Computed values

We ran r2SCANh on TlCd15Be4S20 [No. 1] and found that its net moment is 0.0 μB/atom.
We ran r2SCAN meta-GGA on KSmP2S6 [No. 4] and found that its energy of formation is -1.1 eV/atom.
When La5RuGe3 [No. 193] is calculated with r2SCAN meta-GGA, the density is 6.54 g/cm³, the energy above competing phases is 152 meV/atom, the cohesive energy is 4.85 eV/atom and the states at Fermi level is 0.57 per eV per atom.
We ran r2SCAN meta-GGA on Sr4MnRh4Cu [P2/m] and found that its shear modulus is 17 GPa and its Young's modulus is 42 GPa.
When NaSr5Mn6O18 [Cmc21] is calculated with r2SCAN meta-GGA, the volume is 11 Å³/atom.
When Lu15IrO24 [No. 148] is calculated with G0W0 from r2SCAN, before the exciton, the computed band gap by G0W0, before the exciton is 3.89 eV.
We ran r2SCAN+rVV10 on the K7AsS2 (0001) surface [No. 194] and found that its semilocal ionisation energy is 1.85 eV and its semilocal electron affinity is 1.22 eV.
When Cs5Ac5Ta6Nb4O35 [P4] is calculated with r2SCAN meta-GGA, the volume is 16 Å³/atom.